Simulation summary

Task: estimate the r²SCAN+rVV10 result for PH<sub>3</sub> adsorbed on bare tetragonal SrTiO<sub>3</sub>(001) with SrO termination (coverage 0.83 per nm², intact) (remark: the real surface's reconstruction is left out).
Answer: shortest bond from adsorbate P to surface Sr 3.31 Å and largest change in P-H bond length on adsorption 0.011 Å